DFT results

Calculations on tetragonal Rh2MoO6(001) surface (#136) (18.0 Å thick) with DFT (PBEsol) yield a density of states within about 0.2 eV of the Fermi level of 0.561 states/eV per atom.

Calculations on hexagonal Mo4GaGeC2(11-20) surface (#187) (7.7 Å thick) with HISS yield a density of states within about 0.2 eV of the Fermi level of 0.371 states/eV per atom.

Calculations on a thin film exposing the (110) face of Zr3AlN (~10 Å thick) with DFT (PBEsol) yield a density of states within about 0.2 eV of the Fermi level of 0.891 states/eV per atom.

With DFT (r2SCAN), we obtain for Y2Pd6B (R-3m) a density of states within about 0.2 eV of the Fermi level of 0.392 states/eV per atom.

Calculations on the (110) surface of CsCl-type LuCd (Pm-3m) (10.2 Å film) with DFT (PBEsol) yield a density of states within about 0.2 eV of the Fermi level of 1.181 states/eV per atom.

With DFT (PBEsol), we obtain for tetragonal Ti3MoCo2(101) surface (#123) (8.6 Å thick) a density of states within about 0.2 eV of the Fermi level of 1.106 states/eV per atom.

Calculations on monoclinic Pd3InSn (#12) with r2SCAN+rVV10 yield a density of states within about 0.2 eV of the Fermi level of 0.290 states/eV per atom.

With DFT (PBEsol), we obtain for tetragonal Co2ZnGe (#123) a density of states within about 0.2 eV of the Fermi level of 0.610 states/eV per atom, a mean Fermi velocity of 2.609 10⁵ m/s, a shear modulus (Hill average) of 66.37 GPa, a Young's modulus (Hill average) of 178.7 GPa, an elastic constant C11 of 240.1 GPa and an elastic constant C12 of 189.8 GPa.